First-principles data

With r2SCAN meta-GGA, we obtain for Li2ZnTi3O8 (lithium zinc titanium oxide) (space group P213) (+1.6% biaxial strain in the (001) plane) (remark: without LO-TO splitting) a highest optical phonon frequency at Γ of 727 cm-1.

Calculations on intermetallic Cu5Au2Al (space group I4/mmm) with GGA-PBEsol (remark: without LO-TO splitting) yield a highest optical phonon frequency at Γ of 297 cm-1.

Calculations on Lu2ZnGe2 (space group Immm) with GGA-PBEsol (remark: without LO-TO splitting) yield a highest optical phonon frequency at Γ of 217 cm-1.

With MACE-MPA-0 (machine-learned potential), we obtain for InB3AsPSb2 (space group I212121) (remark: without LO-TO splitting) a highest optical phonon frequency at Γ of 485 cm-1.

With rVV10, we obtain for C10H9NO2 (space group P21) (at 4 GPa) (remark: without LO-TO splitting) a highest optical phonon frequency at Γ of 3172 cm-1.

With DFT-LDA, we obtain for IrGe (iridium germanide) (space group F-43m) (remark: without LO-TO splitting) a highest optical phonon frequency at Γ of 277 cm-1.

Calculations on intermetallic Ta2Mo9 (space group C2/m) with PET-OMat-S (machine-learned potential) (remark: without LO-TO splitting) yield a highest optical phonon frequency at Γ of 252 cm-1.

Calculations on TiPt2SSe5 (space group P3m1) with GFN1-xTB (tight binding) (remark: doubtful: it relaxed to a cell whose proportions differ from the given one's by over 8%; without LO-TO splitting) yield a highest optical phonon frequency at Γ of 266 cm-1.

With GGA-PBEsol, we obtain for Ga5ScN6 (space group Pmm2) (remark: without LO-TO splitting) a highest optical phonon frequency at Γ of 693 cm-1.

Calculations on intermetallic Fe2Co3Ni4 (space group C2/m) with SevenNet-0 (machine-learned potential) (remark: without LO-TO splitting) yield a highest optical phonon frequency at Γ of 242 cm-1.

Calculations on FeCo2Pb (space group Fm-3m) with SevenNet-0 (machine-learned potential) (remark: without LO-TO splitting) yield a highest optical phonon frequency at Γ of 155 cm-1.

Calculations on CuFe2Se4 (copper iron selenide) (space group C2/m) with r2SCAN meta-GGA (remark: doubtful; without LO-TO splitting) yield a highest optical phonon frequency at Γ of 246 cm-1.

Calculations on intermetallic WCoNi2Al4 (space group P4/mmm) with PET-OMat-S (machine-learned potential) (remark: doubtful: it relaxed to a cell whose proportions differ from the given one's by over 8%; without LO-TO splitting) yield a highest optical phonon frequency at Γ of 365 cm-1.

Calculations on AgCu2TiSe4 (silver copper titanium selenide) (space group I-42m) with SevenNet-l3i5 (machine-learned potential) (remark: without LO-TO splitting) yield a highest optical phonon frequency at Γ of 298 cm-1.

Calculations on Ti2FePtCo2Al2 (space group P-4m2) with SevenNet-l3i5 (machine-learned potential) (remark: without LO-TO splitting) yield a highest optical phonon frequency at Γ of 373 cm-1.

With GGA-PBEsol, we obtain for ordered AgSn0.5Ge0.5Te2 (space group Fmm2) (remark: without LO-TO splitting) a highest optical phonon frequency at Γ of 215 cm-1.

With GGA-PBEsol, we obtain for K2SrZn2S4 (potassium strontium zinc sulfide) (space group C2/m) (remark: without LO-TO splitting) a highest optical phonon frequency at Γ of 323 cm-1.

With PET-MAD-S 1.6 (machine-learned potential), we obtain for CsAsH (space group C2/m) (remark: without LO-TO splitting) a highest optical phonon frequency at Γ of 2006 cm-1.

Calculations on intermetallic Y2Fe2In (space group Cmmm) with SevenNet-l3i5 (machine-learned potential) (remark: without LO-TO splitting) yield a highest optical phonon frequency at Γ of 240 cm-1.

Calculations on Pd2AlGe (space group P21/c) with PET-MAD-S 1.6 (machine-learned potential) (remark: without LO-TO splitting) yield a highest optical phonon frequency at Γ of 331 cm-1.

With PET-OMat-S (machine-learned potential), we obtain for intermetallic CsNa2Bi (space group Fm-3m) (remark: without LO-TO splitting) a highest optical phonon frequency at Γ of 117 cm-1.

Calculations on intermetallic FeIr3Ni2 (space group Cmmm) with SevenNet-0 (machine-learned potential) (remark: without LO-TO splitting) yield a highest optical phonon frequency at Γ of 233 cm-1.

With SevenNet-0 (machine-learned potential), we obtain for ZnSnO3 (zinc metastannate) (space group I4/mcm) (remark: without LO-TO splitting) a highest optical phonon frequency at Γ of 868 cm-1.

With PET-OMat-S (machine-learned potential), we obtain for intermetallic AlIr2Cu21 (space group P2/m) (remark: without LO-TO splitting) a highest optical phonon frequency at Γ of 373 cm-1.